Computed values

[r2SCAN with a full core hole] amorphous InGaZnO_x (In/Ga/Zn molar ratio 1/1/2), O atom (neighbours Ga at 1.86 Å (which has 4 O), Zn at 2.07 Å (4 O), Zn at 2.19 Å (4 O), In at 2.20 Å (5 O); 2.89 Å from the defect) at an O vacancy (charge 0; the missing O was bonded to 1 In, 1 Ga and 2 Zn; nearest metals Zn at 1.8 Å, In at 1.9 Å, Zn at 1.9 Å, Ga at 2.5 Å and Zn at 3.4 Å), 1 eV smearing, energy calibration from the experimental ZnO peak position (remark: such values missed their lab check; a learned potential made the glass): photon energy at which the O K-edge absorption cross section first reaches 0.25 Mb = 532.33 eV, intensity-weighted mean energy of the O K-edge absorption (528–548 eV) = 537.92 eV, O K-edge XAS peak position (1st of 2 peaks) = 533.8 eV, E_peak (O K-edge XAS, 2nd of 2 peaks) = 535.6 eV
[r2SCAN with half a core hole] Ga-Zn-O in the amorphous phase (Ga:Zn at. ratio 2:1), O atom (neighbours Ga at 1.84 Å (which has 5 O), Ga at 1.85 Å (4 O), Ga at 1.86 Å (4 O)), defect-free quenched configuration #3, spectral broadening 1 eV, measured ZnO peak used as the energy calibration standard (remark: such values missed their lab check; a learned potential made the glass): photon energy at which the O K-edge absorption cross section first reaches 0.25 Mb = 533.73 eV, intensity-weighted mean energy of the O K-edge absorption (528–548 eV) = 539.40 eV, O K-edge XAS peak position (1st of 3 peaks) = 537.1 eV, E_peak (O K-edge XAS, 2nd of 3 peaks) = 539.1 eV, O K-edge XANES peak position (peak 3 of 3) = 544.3 eV
[r2SCAN with half a core hole] Ga-Zn-O in the amorphous phase (Ga:Zn at. ratio 1:5), O atom (neighbours Zn at 1.92 Å (which has 4 O), Zn at 1.97 Å (4 O), Ga at 1.99 Å (5 O), Zn at 2.08 Å (4 O)), defect-free quenched configuration #1, spectral broadening 1 eV, measured ZnO peak used as the energy calibration standard (remark: such values missed their lab check; a learned potential made the glass): photon energy at which the O K-edge absorption cross section first reaches 0.25 Mb = 532.31 eV, intensity-weighted mean energy of the O K-edge absorption (528–548 eV) = 539.12 eV, O K-edge XAS peak position (1st of 5 peaks) = 534.0 eV, E_peak (O K-edge XAS, 2nd of 5 peaks) = 535.8 eV, O K-edge XANES peak position (peak 3 of 5) = 537.9 eV, energy position of peak 4 of 5 in the O K-edge X-ray absorption near-edge structure = 540.6 eV
[r2SCAN with half a core hole] amorphous Ga-Zn oxide (Ga:Zn = 1:1), O atom (of a hydroxyl; neighbours Zn at 1.94 Å (which has 4 O), Zn at 2.08 Å (4 O), Zn at 2.20 Å (4 O); H at 0.968 Å; 0.97 Å from the defect) at interstitial H (charge +1; as a hydroxyl; nearest metals Zn at 2.3 Å, Zn at 2.4 Å, Zn at 2.4 Å, Zn at 2.6 Å and Ga at 3.6 Å), 1 eV broadening, energy scale calibrated to ZnO's measured peak (remark: such values missed their lab check; a learned potential made the glass): photon energy at which the O K-edge absorption cross section first reaches 0.25 Mb = 533.96 eV, intensity-weighted mean energy of the O K-edge absorption (528–548 eV) = 539.88 eV, O K-edge XAS peak position (1st of 2 peaks) = 537.7 eV, E_peak (O K-edge XAS, 2nd of 2 peaks) = 541.3 eV